Crystal  Symmetry  Case  Theory  Remark  net magnetic moment μ [μB per atom]
HfVSe4  P2/m  -  r2SCAN+rVV10  -  0.19
Fe6HfGe6  P6/mmm, No. 191  magnetic moments reversed on every other (0001) plane  PBE  -  0.00
Ni2CdRb3F9  P4/mmm, No. 123  -  PBE+U  -  0.00
CoLi3F6  R-3, No. 148  -  PBE  -  0.20
TaRuBa2O6  Fm-3m, No. 225  -  WC  -  0.09
Sn2Fe5MnGe2  Cm, No. 8  uniaxial strain ε = +3% along [100]  PBE+rVV10L  -  1.12
Mn3ScBa2O7  Pmmm, No. 47  -  PBE+U  -  1.03
Ni5PtFeMn  Immm, No. 71  uniaxial strain ε = +2% along [001]  LDA  -  1.17
FeGa2Se4  I-42m  -  PBE  -  0.57
PtRuMn2P2  Pmn2_1, No. 31  -  PBEsol  -  1.01
VMoS2Se2  P-6m2, No. 187  +2.4% (0001) biaxial strain  SCAN  -  0.17
SnMn2V  Fm-3m, No. 225  -  r²SCAN  doubtful  1.25
Ti2NbVO8  Immm  -  WC  -  0.17
V2NiFeO8  C2/m, No. 12  -  r²SCAN  -  0.50
BiNbCu2O6  R-3, No. 148  -  PBE  -  0.20
Bi2Mn2Ba2O  P6_3/mmc, No. 194  -  HSEsol  not the ground state  1.43